Simulation summary

Crystal, Space group, Method, Occupation n_4d per Ag atom, Normalized first moment of the occupied Ag 4d projected density of states about the VBM [eV], Occupation n_2p per C atom, Normalized first moment of the occupied C 2p projected density of states about the VBM [eV], Occupation n_3p per P atom, Normalized first moment of the occupied P 3p projected density of states about the VBM [eV]
Ag(C8H6ON4S)(PF6), Cm, r2SCAN+rVV10, 9.9, -2.11, 2.4, -6.13, 0.8, -8.88